Q: What does r²SCAN give for PdIn2 (Fm-3m, #225)?
A: The V/N is 21.8 Å³ per atom.

Q: What does r2SCAN+rVV10 give for Hf2ZrO (Cc, #9)?
A: The V/N is 17.3 Å³ per atom.

Q: What does r²SCAN give for BaPb4Zr5O15 (Cm, #8)?
A: The V/N is 14.8 Å³ per atom.

Q: What does r²SCAN give for Ba16LaAg8Sc7O32 (I4/mmm, #139)?
A: The V/N is 18.4 Å³ per atom.

Q: What does r2SCAN+rVV10 give for YO (Fm-3m, #225) (spin polarisation off)?
A: The V/N is 13.7 Å³ per atom.

Task: estimate the r²SCAN result for Mg2HfZr2 (R-3m, #166).
Answer: V/N 23.0 Å³ per atom

Task: estimate the r²SCAN result for CuTi15S32 (Cm, #8).
Answer: V/N 19.7 Å³ per atom

Task: estimate the HSE result for MgCN2 (R-3m, #166).
Answer: V/N 10.9 Å³ per atom